| crystal | system | functional | remark | core-level V 2p3/2 binding-energy shift (relative to V bonded to 4 O in gaseous VO(OiPr)3) [eV] |
|---|---|---|---|---|
| α-cristobalite SiO2(101) with 4.9 single silanols per nm² | V atom (in C3H8O2V; bonded to 2 O and H, and to O of the surface) of the adsorbed product of the step O-VO(OiPr)2* → O-VHO(OiPr)* + Me2C=O (earlier: VO(OiPr)3 binds at O-H and loses OiPr as iPrOH), coverage 0.61 per nm² | PBEsol ΔSCF on r2SCAN+rVV10 geometries | not checked against measurements; the product may have lower forms; less sure, as electrons probably drifted into a level that the hole pulls down; less sure for a transition metal in a compound | 0.27 |